First-principles data

At the r2SCAN+rVV10 level, tetragonal RbYThTiO6 (No. 129) shows a net spin moment of 0.0 μB per atom.
According to r²SCAN, tetragonal Ti4Si3As5(001) surface (No. 111) has an electron work function of 5.1 eV.
At the r2SCAN+rVV10 level, tetragonal TaW3Bi (No. 129) shows a bulk elastic modulus of 97 GPa.
According to r2SCAN+rVV10, tetragonal K2Sn2O3 (No. 92) has a density ρ of 4.19 g/cm3, a signed distance to the hull of all other phases (positive above) of -45 meV/atom and a cohesive energy (E_coh) of 4.11 eV atom⁻¹. In experiments on K2Sn2O3 (rhombohedral, R-3m), the density is 3.98 g/cm³.
At the r2SCAN+rVV10 level, tetragonal CdPt4S5 (No. 119) shows a cell volume per atom of 20 Å3/atom.
According to r²SCAN, rhombohedral Ga5Al3SiO14(11-23) surface (No. 146) has an E_surf of 1.4 J m-2.
At the r2SCANh level, monoclinic TlY5Al12N18 (No. 8) shows a cell volume per atom of 12 Å3/atom.
At the the study of doping limits (r2SCAN+rVV10, against HSE06's band edges) level, monoclinic NaCa2YTe4 (No. 10) shows a p-type doping limit above the VBM of 0.52 eV and an n-type doping limit below the CBM of -0.37 eV.
According to r2SCAN+rVV10, Pb8La4V5S22 (P-1) has a maximum local magnetic moment of 1.55 Bohr magnetons, a μ_0M_s of 0.00 T and a ferromagnetic stabilization energy relative to the lowest competing magnetic order of -4 meV per magnetic atom.
According to HSE, triclinic PdW8O23 (No. 1) has a cell volume per atom of 14 Å3/atom.
According to r²SCAN, orthorhombic Sr2Ni2SiP (No. 36) has a modulus of rigidity (G) of 36 GPa and a Young's modulus of 93 GPa.
According to r2SCAN+rVV10, tetragonal ScOF (No. 123) has a net spin moment of 0.0 μB per atom.
According to r²SCAN, orthorhombic Al2WO6 (No. 62) has a bulk elastic modulus of 139 GPa.
According to r²SCAN, tetragonal Ti4WGe5Sb5 (No. 129) has a formation enthalpy of -0.3 eV atom⁻¹.
According to r²SCAN, monoclinic K7Cu6Au22 (No. 12) has a formation enthalpy of -0.2 eV atom⁻¹.
At the r²SCAN level, triclinic Cs4La7Th5Ge10Se14 (No. 1) (metal: Cs, role: anode) shows an average voltage vs. Cs down to 0.05 V of 0.44 V, a specific capacity Q for Cs at potentials ≥ 0.05 V of 137 mAh/g and a ΔV/V0 after Cs uptake to a lower cutoff of 0.05 V of 108 %.